First-principles data

## Al6AuCa in P4/mmm, No. 123
r2SCAN results
Drude plasma energy ħΩ_p: 4.22 eV
rms Fermi velocity ⟨v_F²⟩^(1/2): 9.46 ×10⁵ m/s
resistivity–mean free path product (ρλ): 27.1 ×10⁻¹⁶ Ω m²
lowest free-carrier plasma energy: 3.61 eV
maximum plasma frequency: 4.49 eV
resistivity × MFP along the best axis: 24.7 ×10⁻¹⁶ Ω m²

## Zr3Rh2Zn in P4/mmm
r2SCAN results
Drude plasma energy ħΩ_p: 4.57 eV
rms Fermi velocity ⟨v_F²⟩^(1/2): 4.53 ×10⁵ m/s
resistivity–mean free path product (ρλ): 11.2 ×10⁻¹⁶ Ω m²
lowest free-carrier plasma energy: 3.35 eV
maximum plasma frequency: 5.08 eV
resistivity × MFP along the best axis: 9.22 ×10⁻¹⁶ Ω m²

## In12ZnMg6 in R-3, No. 148
r2SCAN results
Drude plasma energy ħΩ_p: 5.88 eV
rms Fermi velocity ⟨v_F²⟩^(1/2): 8.51 ×10⁵ m/s
resistivity–mean free path product (ρλ): 12.9 ×10⁻¹⁶ Ω m²
lowest free-carrier plasma energy: 5.79 eV
maximum plasma frequency: 6.06 eV
resistivity × MFP along the best axis: 12.5 ×10⁻¹⁶ Ω m²

## Ga3Co2La3 in C2/m, No. 12
r2SCAN results
Drude plasma energy ħΩ_p: 2.69 eV
rms Fermi velocity ⟨v_F²⟩^(1/2): 3.49 ×10⁵ m/s
resistivity–mean free path product (ρλ): 24.8 ×10⁻¹⁶ Ω m²
lowest free-carrier plasma energy: 2.31 eV
maximum plasma frequency: 2.98 eV
resistivity × MFP along the best axis: 20.5 ×10⁻¹⁶ Ω m²